Within r²SCAN, intermetallic Ba2MgGa3Al4 (space group P-4m2) is found to have an average Ba Bader charge of 1.15 e, an average Mg Bader charge of 1.38 e, an average Ga Bader charge of -1.41 e and an average Al Bader charge of 0.14 e. Within r²SCAN, Ba2Zn7In (space group P-4m2) is found to have an average Ba Bader charge of 1.22 e, an average Zn Bader charge of -0.32 e and an average In Bader charge of -0.21 e. Within r²SCAN, ordered Ta0.75Nb0.25Zn2 (space group P3m1) is found to have an average Ta Bader charge of 0.62 e, an average Nb Bader charge of 0.69 e and an average Zn Bader charge of -0.32 e. Within r²SCAN, cesium thulium copper selenide (CsTm2Cu3Se5) (space group Cmcm) is found to have an average Cs Bader charge of 0.78 e, an average Tm Bader charge of 1.88 e, an average Cu Bader charge of 0.37 e and an average Se Bader charge of -1.13 e. cobalt rhodium fluoride (CoRhF6) (space group C2) was studied in r2SCAN+U, where its average Co Bader charge equals 1.67 e, its average Rh Bader charge equals 2.01 e and its average F Bader charge equals -0.61 e. La2YCo2B2N3 (space group I4/mmm) was studied in r²SCAN, where its average La Bader charge equals 1.73 e, its average Y Bader charge equals 1.98 e, its average Co Bader charge equals -0.15 e, its average B Bader charge equals 0.39 e and its average N Bader charge equals -1.97 e. Within r²SCAN, LaPO (space group Cmcm) is found to have an average La Bader charge of 2.01 e, an average P Bader charge of -0.67 e and an average O Bader charge of -1.34 e. Within r2SCAN+rVV10, rubidium potassium indium bromide (Rb2KInBr4) (space group P2/m) is found to have an average Rb Bader charge of 0.83 e, an average K Bader charge of 0.84 e, an average In Bader charge of 0.72 e and an average Br Bader charge of -0.81 e.